Simulation summary

Zn2SiO4 (amorphous), reaction Si-O + HF → Si-F + H-O of one molecule with one Si-O bond, at one 1.6 Å bond chosen for a low-energy saddle point, where the Si under attack has 4 O neighbours and the leaving O has 1 Si and 1 Zn, its other bond lying at 109° to this one; rev-vdW-DF2 on r2SCAN+rVV10 geometries (remark: not checked against measurements; a learned potential made the glass; other bonds change too; the search is unsure in glasses with a metal; the molecule is no longer intact at the start); insertion energy of the intact molecule from the gas phase to a site beside the bond in the empty glass -0.89 eV
the aqueous conversion of [RuO(HO2)2(O2)(H2O)] (trigonal bipyramidal, triplet, ligand bound by 3 O, protonated at O ×2) to [RuO(HO2)2(O2)(H2O)2] (octahedral, triplet, ligand bound by 3 O, protonated at O ×2), balanced by liquid water; ligand, in any protonation state: peroxide; ωB97M-V/SMD//B3LYP-D4 with 12 explicit outer waters and a learned potential's vibrations (remark: not checked against measurements; unsure by about 10 kJ/mol; a ligand is largely a radical, so the oxidation state is only formal; a structure keeps a stray imaginary mode); standard free energy change ΔG° at 25 °C 61.0 kJ mol⁻¹